DFT results

Compound; System; Method; Remark; Result
Si(001)-2×1 surface without adsorbates; band of the Si-H stretch of SiH2 bonded to two Si (2 modes per cell) at the reacting site after the step Si2H6(g) → Si2H5* + H* (at the two atoms of one dimer (bare Si and bare Si)), simulation cell of 2.4 nm²; rev-vdW-DF2; the product may have lower forms; intensity-weighted mean harmonic frequency 2110 1/cm
α-cristobalite SiO2(101) with a surface NH2 density of 4.9 nm⁻²; band of the scissor of NH2 bonded to Hf and Si (one mode per cell) at the reacting site after the step N-H* + Hf(NEtMe)4 → N-Hf(NEtMe)3* + HNEtMe, simulation cell of 1.6 nm²; r²SCAN+rVV10; "such values missed their lab check in r2SCAN+rVV10; one of several forms of this termination; the product may have lower forms"; "band position (harmonic approximation) 1602 1/cm; harmonic frequency of the deuterated isotopologue (D replacing H) 1192 1/cm"